DFT results

[r²SCAN] CaNi4Ge2 (I4/mcm): density = 7.07 g/cm³, energy above competing phases = 29 meV/atom, cohesive energy = 4.45 eV/atom, states at Fermi level = 0.52 per eV per atom
[r²SCAN] Li12SiH16 (I-43m): shear modulus = 21 GPa, Young's modulus = 49 GPa
[r²SCAN] Lu3MgCo7Ga (R3m): net magnetic moment = 0.76 μB per atom
[r²SCAN] Na2La2Cu(BO3)3 (Amm2): formation energy = -2.66 eV per atom